Calculated properties

At the r²SCAN level, the rubidium potassium iodide Rb$_{3}$KI$_{4}$ in Cmmm, no. 65 (biaxially strained by -2% in the (001) plane) (remark: without LO-TO splitting) shows a highest-frequency Γ mode without LO–TO splitting of 111 cm⁻¹.
At the Stillinger-Weber (force field) level, SeTe$_{3}$Zn$_{4}$ in Pmm2, no. 25 (remark: without LO-TO splitting) shows a highest-frequency Γ mode without LO–TO splitting of 308 cm⁻¹.
At the MACE-MPA-0+D3(BJ) (machine-learned potential) level, the indium gallium oxide InGaO$_{3}$ in Cmc2$_{1}$, no. 36 (remark: without LO-TO splitting) shows a highest-frequency Γ mode without LO–TO splitting of 668 cm⁻¹.
At the PBEsol level, C$_{7}$GeSi$_{6}$ in R3m, no. 160 shows a cell volume per atom of 10.6 Å³/atom.
At the PBEsol level, CrB-type GeY in Cmcm, no. 63 (uniaxially strained by -1.2% along [100]) shows a cell volume per atom of 21.9 Å³/atom.
At the HSE06 level, the Sr-Ir-Au compound Sr$_{4}$IrAu in P4/mmm, no. 123 shows a computed band gap of 0.00 eV.
At the PET-OMAD-S (machine-learned potential) level, the magnesium zinc oxide Mg$_{3}$ZnO$_{4}$ in P$\bar{4}$3m, no. 215 (at 4 GPa) shows a cell volume per atom of 11.6 Å³/atom.
At the r²SCAN level, C$_{3}$Ca$_{2}$CdN$_{6}$ in C2/m, no. 12 shows a Hill-averaged shear modulus G$_{H}$ of 19.58 GPa, a modulus of elasticity (Hill average) of 54.42 GPa, a highest Γ-point phonon frequency of the simulation cell of 2099 cm⁻¹, a mixing enthalpy with respect to R$\bar{3}$m CdCN$_{2}$ and R$\bar{3}$m CaCN$_{2}$ of 1.235 meV per atom, a VRH Poisson's ratio of 0.390 and an aggregate compressional wave velocity V$_{P}$ of 5.939 km s⁻¹.
At the HISS+SOC level, the Pt-Zn compound Pt$_{3}$Zn in I4/mmm, no. 139 (in the unit cell of Ir$_{3}$Zn) shows a computed band gap of 0.00 eV.
At the optB88-vdW level, Cu3Si2 in R-3m (+1.12% shear strain between [0001] and [1-100]) shows a density of states N(E) averaged over approximately E$_{F}$ ± 0.2 eV of 0.270 states/eV per atom.
According to r²SCAN, NbMoPd in P4/nmm has an E$_{form}$ of -0.21 eV per atom.
According to MS-PBEl, AsC$_{2}$SbSc$_{4}$ in P$\bar{6}$m2, no. 187 has a computed band gap of 0.00 eV.